BeAl2O4 [Fd-3m] by r2SCAN, under hydrostatic pressure => bulk modulus from hydrostatic compression 228 GPa